First-principles data

When the band of the symmetric Mo-Cl stretch of Cl bonded to Mo (one mode per cell) at the reacting site after the step O-H* + MoCl5 → O-MoCl4* + HCl on hydroxylated α-cristobalite SiO2(101) (single silanols, 4.9 OH/nm²) (simulation cell of 1.6 nm²) is calculated with r2SCAN+rVV10 (remark: not checked against measurements; the product may have lower forms; less sure, as it couples to atoms that were held), the infrared intensity (per cell, field normal to the surface) is 15 km/mol.